We ran DFT-r2SCAN on dwornikite (NiSO4·H2O) (remark: in its own antiferromagnetic order) and found that its magnetic moment is 0.0 μ_B/atom.